At the DFT-r2SCAN level, the neutral xenon interstitial (Xe_i) in In2RhY6 in P-62m, No. 189 (27-atom host supercell, chemical potentials taken from the elemental phases) shows an E_f of 4.2 eV.
According to MACE-MPA-0 (machine-learned potential), the neutral hydrogen interstitial (H_i) in In2NP in P3m1, No. 156 (36-atom host supercell, chemical potentials taken from the elemental phases) has an E_f of -0.5 eV.
At the DFT-r2SCAN level, a neutral missing oxygen atom (v_O) (site 8 of 8) in BiO4Te in Cc, No. 9 (24-atom host supercell, chemical potentials taken from the elemental phases) shows an E_f of 2.0 eV.
According to DFT-PBEsol, a neutral missing nickel atom (v_Ni) (6-fold site) in Ga2La2Ni3 in P21/m, No. 11 (28-atom host supercell, chemical potentials taken from the elemental phases) has an E_f of 1.2 eV.
According to DFT-r2SCAN, a neutral missing indium atom (v_In) (site 4 of 5) in ordered In0.625Al0.375Sb in Cm, No. 8 (48-atom host supercell, chemical potentials taken from the elemental phases) has an E_f of 2.5 eV.
According to PET-OMat-S+D3(BJ) (machine-learned potential), a neutral missing gallium atom (v_Ga) in Al4GaInSb6 in Pm, No. 6 (48-atom host supercell, chemical potentials taken from the elemental phases) has an E_f of 1.8 eV.
According to SevenNet-l3i5 (machine-learned potential), a neutral In vacancy (site 1 of 2) in Cu2In2SiS6 in Cc (44-atom cell, from the pure elements) has an E_f of 2.6 eV.
At the optB88-vdW level, a neutral H interstitial in Ta3MoSi2 in Fmm2 (36-atom cell, from the pure elements) (remark: doubtful: it includes the strain energy of another functional's geometry) shows an E_f of -0.3 eV.
At the SevenNet-0 (machine-learned potential) level, a neutral sulfur interstitial (S_i) in BS5Y6 in C2/m, No. 12 (36-atom host supercell, chemical potentials taken from the elemental phases) shows an E_f of 0.5 eV.
According to DFT-HSE06, a neutral missing cadmium atom (v_Cd) (next to 4 S) in Cd6S4SeTe in R3, No. 146 (24-atom host supercell, chemical potentials taken from the elemental phases) (remark: doubtful: it includes the strain energy of another functional's geometry) has an E_f of 4.9 eV.
According to SCAN, the neutral lithium interstitial (Li_i) in CrK3O8 in I-42m, No. 121 (24-atom host supercell, chemical potentials taken from the elemental phases) (remark: doubtful: it includes the strain energy of another functional's geometry) has an E_f of -1.3 eV.
According to N12, a neutral aluminum antisite on the phosphorus site (Al_P) in Al6AsPSb4 in P1, No. 1 (48-atom host supercell, chemical potentials taken from the elemental phases) (remark: doubtful) has an E_f of 3.3 eV.